First-principles data

Task: estimate the r2SCAN result for Rh2 W1 (space group Pnma).
Answer: reflectivity at 450 nm 63 %, reflectivity at 550 nm 62 %, reflectivity at 633 nm 62 % and reflectivity at 650 nm 62 %

Task: estimate the r2SCAN result for Cu2 Pd6 Zn1 (space group Fmmm).
Answer: reflectivity at 450 nm 55 %, reflectivity at 550 nm 62 %, reflectivity at 633 nm 66 % and reflectivity at 650 nm 66 %